Calculated properties

W/o-Hf$_{0.5}$Zr$_{0.5}$O$_{2}$/W stack in short circuit ((001)-oriented Pca2_1 film, (110)-oriented metal), 8 cation planes thick, ordered alloy, bcc W strained to fit the film, abrupt single-domain model, polarization counted from cubic fluorite, with 1/2 O removed and 1/2 N added for each outermost cation at its top interface / TASK on r²SCAN+rVV10 geometries (remark: not checked against measurements) / difference between the polarities in the two interfaces' mean electron barrier (polarized up minus down) -0.46 eV
Mo/o-Hf$_{0.5}$Zr$_{0.5}$O$_{2}$/Mo stack in short circuit ((001)-oriented Pca2_1 film, (110)-oriented metal), 8 cation planes thick, ordered alloy, bcc Mo strained to fit the film, abrupt single-domain model, polarization counted from cubic fluorite, with W in place of all the outermost cations and 1 O added for each outermost cation at its top interface / RPBE on r²SCAN+rVV10 geometries (remark: not checked against measurements) / difference between the polarities in the two interfaces' mean electron barrier (polarized up minus down) -0.29 eV / energy difference between the polarities (polarized up minus down) -0.24 J/m²
Ru/o-Hf$_{0.5}$Zr$_{0.5}$O$_{2}$/Ru stack in short circuit ((111)-oriented Pca2_1 film, (0001)-oriented metal), 6 cation planes thick, ordered alloy, hcp Ru strained to fit the film, abrupt single-domain model, polarization counted from cubic fluorite, with 1/4 O removed for each outermost cation at its top interface / r²SCAN+rVV10 (remark: not checked against measurements) / difference between the polarities in the two interfaces' mean electron barrier (polarized up minus down) -0.02 eV / energy difference between the polarities (polarized up minus down) 0.10 J/m² / voltage on the top electrode that makes both polarities equally stable (to first order) -0.15 V